First-principles data

1. IGZO in P2/m, no. 10, defect pair of a Hf atom occupying an In lattice site and a Mg atom occupying a Zn lattice site (Hf_{In}–Mg_{Zn}), Ga and Zn ordered in rows, charge +1, on the In site with 6 O at 2.17 to 2.23 Å, atom: O with 1 Ga at 1.88 Å, 1 Mg at 1.98 Å, 1 Zn at 2.01 Å and 1 Hf at 2.33 Å, 2.0 Å from the defect: r2SCAN ΔSCF (remark: such values missed their lab check) core-level O 1s binding-energy shift (relative to the same site in the perfect crystal) 0.35 eV, core-level O 1s binding-energy shift (relative to the mean over O's sites in the perfect crystal) 0.43 eV, initial-state part of the O 1s shift (relative to the same site in the perfect crystal) 0.22 eV, final-state (screening) part of the O 1s shift (relative to the same site in the perfect crystal) 0.13 eV
2. gas-phase dissociation SnF4(thf)⁻ (in loosely held pieces) → SnF3(thf) + F⁻, thf: tetrahydrofuran: ωB97M-V//ωB97X-D3(BJ) (remark: not checked against measurements) dissociation energy at 0 K 3.21 eV
3. gaseous C6H16Cl2GeN2 (SMILES CN(C)CC[N+](C)(C)[Ge-]([Cl])[Cl]), from the crystal with space group P21/c, 4 formula units per primitive cell: rev-vdW-DF2 dipole moment 7.73 D, mean Ge-Cl bond length 2.310 Å, mean Ge-N bond length 2.291 Å
4. gaseous ZrH, name: zirconium monohydride: ωB97X-D3(BJ) (remark: a ground state's spin is unsure) Zr-H distance 1.877 Å